Calculations on a near-interfacial P atom occupying one Si site in a stack of SiO2 on the polar planes of 4H-SiC (d = 0.8 Å into 4H-SiC, interface 1: SiO2/Si-face 4H-SiC(0001)) with r2SCAN (remark: one site in one model; the same calculation in HSE06 missed its lab check) yield a Fermi level above the 4H-SiC VBM at which charge states +1 and -1 have equal formation energy of 2.33 eV.